Calculated properties

the product complex of the gas-phase reaction CoCp(CO)2 + SiH(OSiH3)3 → CoH(CO)2 + Si(OSiH3)3(cyclo[CHCHCHCHCH]), singlet; second reactant: a molecular model of a hydride; surface modeled: silica
functional: ωB97X-D3(BJ)
Co-C distance (bond that the reaction breaks): 2.01 Å
Co-C Mayer bond order (bond that the reaction breaks): 2.48
Si-H distance (bond that the reaction breaks): 2.68 Å
Si-H Mayer bond order (bond that the reaction breaks): 0.03
Co-H distance (bond that the reaction forms): 1.49 Å
Co-H Mayer bond order (bond that the reaction forms): 0.66

the transition state of the gas-phase ligand exchange Co(CH2CHCH2)(CO)3 + Al(C2H5)3 → Co(C2H5)(CO)3 + Al(CH2CHCH2)(C2H5)2, singlet path, step 2 of 2
functional: ωB97X-D3(BJ)
Co-C distance (bond that the reaction breaks): 2.04 Å
Co-C Mayer bond order (bond that the reaction breaks): 0.91
Al-C distance (bond that the reaction breaks): 2.13 Å
Al-C Mayer bond order (bond that the reaction breaks): 0.61
Co-C distance (bond that the reaction forms): 2.23 Å
Co-C Mayer bond order (bond that the reaction forms): 0.42